Computed values

Compound, Method, Remark, Result
SrZrO3/SrHfxTi1−xO3 (x = 0.25) heterostructure grown on NdScO3(001), a dielectric-dependent hybrid + spin-orbit coupling, -, valence band offset ΔE_v (positive if lower in the second layer) -0.652 eV; computed band gap E_g of the first layer 5.88 eV; computed band gap E_g of the second layer 3.69 eV
CaZrO3/LaxY1−xScO3 (x = 0.5) heterostructure grown on PrScO3(001), a dielectric-dependent hybrid + spin-orbit coupling, -, valence band offset ΔE_v (positive if lower in the second layer) -0.528 eV; computed band gap E_g of the first layer 6.12 eV; computed band gap E_g of the second layer 6.23 eV
KNbO3/LaScO3 heterostructure grown on PbTiO3(001), a dielectric-dependent hybrid + spin-orbit coupling, -, valence band offset ΔE_v (positive if lower in the second layer) -0.0772 eV; computed band gap E_g of the first layer 2.96 eV; computed band gap E_g of the second layer 6.21 eV
β-(InxGa1−x)2O3 (x = 0.125)/β-AlxIn1−xGaO3 (x = 0.5) heterostructure grown on β-Al0.5In0.5GaO3(001), a dielectric-dependent hybrid + spin-orbit coupling, this method failed a lab check: barrier for holes, valence band offset ΔE_v (positive if lower in the second layer) -0.171 eV